DFT results

Compound; Symmetry; Theory; Formation energy [eV per atom]
rhombohedral Pb3CdSTe3; R3m, rhombohedral; DFT (r2SCAN); -0.5